Calculated properties

According to r²SCAN+rVV10 shifted to the HSE06 gap, Sb(SO4)F3 (P2_12_12_1, no. 19) has a refractive index at 589 nm (along a) of 1.61, a refractive index at 589 nm (along b) of 1.60 and a refractive index at 589 nm (along c) of 1.60.